[HSEsol] Pb4SO3, atomically thin sheet: electron affinity = 2.45 eV
[GGA-PBEsol] (110)-oriented PbSn4Se5 surface (space group I4/mmm), 6.0 Å film: electron affinity = 3.44 eV